DFT results

Formula & Case & Method & Remark & Parent bulk phase energy with the monoclinic (P21/c) bulk set to zero [meV per cation] \\
\hline
unsupported (011) nanosheet comprising 8 cationic layers of orthorhombic Pca21-Hf0.5Zr0.5O2 & c as the polar axis, Hf layers alternating with Zr layers, each surface carrying 1 adsorbed NH3 per 37 Å² & PBEsol on r2SCAN+rVV10 geometries & not checked against measurements & 55.2 \\
a free-standing (010) film of 4 cation layers cut from polar orthorhombic (Pca21) HfO2 & polar axis c, bare & LDA on r2SCAN+rVV10 geometries & not checked against measurements & 48.6 \\
isolated slab with 6 metal-atom layers built from bulk non-polar Pbcn ZrO2 in the (001) orientation & indexed with a = 5.0 Å, b = 5.6 Å, c = 5.2 Å, no adsorbates & LDA on r2SCAN+rVV10 geometries & not checked against measurements & 198.1 \\